Computed values

[ωB97M-V//ωB97X-D3(BJ)] the gas-phase dissociative ionization e⁻ + Hf(NMe2)3(O2CH) → Hf(NMe2)3 + O2CH⁺ (rearranged) + 2 e⁻ (remark: not checked against measurements): 0 K thermochemical threshold energy = 13.50 eV
[CCSD(T)//ωB97X-D3(BJ)] gas-phase dissociative ionization e⁻ + PdCpH → PdCp + H⁺ + 2 e⁻ (remark: not checked against measurements; a structure keeps a stray imaginary mode): 0 K thermochemical threshold energy = 16.18 eV
[PBE0-D3(BJ)//ωB97X-D3(BJ)] gas-phase dissociative electron attachment e⁻ + MnCp(CO)(NCMe) → Mn(CO)(NCMe)⁻ + Cp, NCMe: acetonitrile (remark: not checked against measurements; a ground state's spin is unsure): 0 K thermochemical threshold energy = 1.98 eV
[CCSD(T)//ωB97X-D3(BJ)] gas-phase electron-impact dissociative ionization InCl2(NC4H8) + e⁻ → InCl(NC4H8)⁺ (weakly bound complex) + Cl + 2e⁻, ligand: pyrrolidino (remark: not checked against measurements): 0 K thermochemical threshold energy = 8.57 eV
[PBE0-D3(BJ)//ωB97X-D3(BJ)] gas-phase dissociative electron attachment e⁻ + Zr(SiMe3)(OMe)3 → Zr(SiMe3)(OMe)2 + OCH3⁻ (remark: not checked against measurements): 0 K thermochemical threshold energy = 3.64 eV
[PBE0-D3(BJ)//ωB97X-D3(BJ)] gas-phase ion-pair formation e⁻ + YH(NEtMe)2 → Y(NEtMe)2⁺ (rearranged) + H⁻ + e⁻ (remark: not checked against measurements): 0 K thermochemical threshold energy = 7.18 eV
[CCSD(T)//ωB97X-D3(BJ)] gas-phase dissociative ionization e⁻ + ZnMe(tBu) → ZnMe⁺ + tBu + 2 e⁻ (remark: not checked against measurements): 0 K thermochemical threshold energy = 10.04 eV
[CCSD(T)//ωB97X-D3(BJ)] gas-phase dissociative electron attachment e⁻ + Ti(MeCp)H3 → TiH3 + MeCp⁻ (remark: not checked against measurements; some of this molecule's thresholds have a large triples correction): 0 K thermochemical threshold energy = 2.63 eV
[ωB97M-V//ωB97X-D3(BJ)] the gas-phase dissociative electron attachment e⁻ + Sc(NH2)(NEtMe)2 → Sc(NEtMe)2⁻ + NH2 (remark: not checked against measurements): 0 K thermochemical threshold energy = 3.78 eV
[r2SCAN-D4//ωB97X-D3(BJ)] the gas-phase dissociative ionization e⁻ + TiCl(NMe2)2 → TiCl(NMe2) + NMe2⁺ (rearranged) + 2 e⁻ (remark: not checked against measurements): 0 K thermochemical threshold energy = 9.43 eV
[r2SCAN-D4//ωB97X-D3(BJ)] the gas-phase dissociative electron attachment e⁻ + Fe(CO)3(thf) → Fe(CO)3⁻ + THF, thf: tetrahydrofuran (remark: not checked against measurements; a ground state's spin is unsure): 0 K thermochemical threshold energy = -0.78 eV
[ωB97M-V//ωB97X-D3(BJ)] gas-phase electron-impact dissociative ionization Fe(CO)3(PF3) + e⁻ → CO⁺ + Fe(CO)2(PF3) + 2e⁻ (remark: not checked against measurements; the double hybrid and the other functionals disagree; a ground state's spin is unsure): 0 K thermochemical threshold energy = 15.58 eV
[PBE0-D3(BJ)//ωB97X-D3(BJ)] gas-phase dissociative ionization e⁻ + GaCl2(iPr-amd) → GaCl2⁺ + iPr-amd + 2 e⁻, iPr-amd: N,N'-diisopropylacetamidinato (remark: not checked against measurements): 0 K thermochemical threshold energy = 12.34 eV
[B2GP-PLYP-D3(BJ)//ωB97X-D3(BJ)] gas-phase dissociative ionization e⁻ + AlCl2(hmds) → AlCl(hmds) + Cl⁺ + 2 e⁻, hmds: bis(trimethylsilyl)amido (remark: not checked against measurements): 0 K thermochemical threshold energy = 18.00 eV
[CCSD(T)//ωB97X-D3(BJ)] gas-phase dissociative ionization of BBr3(thf) forming atomic Br⁺ and the neutral THF adduct BBr2(thf) plus 2 e⁻, thf: tetrahydrofuran (remark: not checked against measurements): 0 K thermochemical threshold energy = 15.80 eV
[CCSD(T)//ωB97X-D3(BJ)] gas-phase ion-pair formation e⁻ + CoCl2(NCMe) → CoCl(NCMe)⁺ + Cl⁻ + e⁻, NCMe: acetonitrile (remark: not checked against measurements): 0 K thermochemical threshold energy = 7.12 eV